Computed values

With r2SCAN, we obtain for Ti3CoAl2C [#227] a colour CIELAB (L*) of 76, a colour CIELAB (a*) of 1, a colour CIELAB (b*) of 4 and a colour CIELAB (C*) of 4.

Calculations on SrIn2I4 [#12] with r2SCAN + spin-orbit coupling yield a r2SCAN gap with the coupling of 2.45 eV.

Calculations on CoBr3 [C2/m] with r2SCAN+U+rVV10 yield a nearest neighbours (Co–Br) of 2.51 Å.

Calculations on the Mössbauer signal from 121Sb nuclei in CuMnSbS4 [#74] with r2SCAN yield an isomer shift against InSb (Sb) of -2.80 mm/s, a quadrupole coupling (Sb) of -1.01 mm/s, a field gradient Vzz (Sb) of 2.30 ×10²¹ V/m² and a field gradient's asymmetry (Sb) of 0.40.

Calculations on Sr2Mg3Ir2 [#12] with r2SCAN yield a reflectance (450 nm) of 49 %, a reflectance (550 nm) of 53 %, a reflectance (633 nm) of 56 % and a reflectance (650 nm) of 56 %.

Calculations on Pd2RhSb [F-43m] with r2SCAN yield an interband ε2 (0.5 eV) of 44, an interband ε2 (0.75 eV) of 13, an interband ε2 (1 eV) of 17, an interband ε2 (1.25 eV) of 22, an interband ε2 (1.5 eV) of 23 and an interband ε2 (2 eV) of 12.

With r2SCAN+rVV10, we obtain for Fe2VSe4 [#8] a resistivity times mean free path along worst axis of 558 ×10⁻¹⁶ Ω m².

With r2SCAN+U, we obtain for Magnéli phase Ti6O11 [#2] a distance to the next valence band of its spin of 0.15 eV.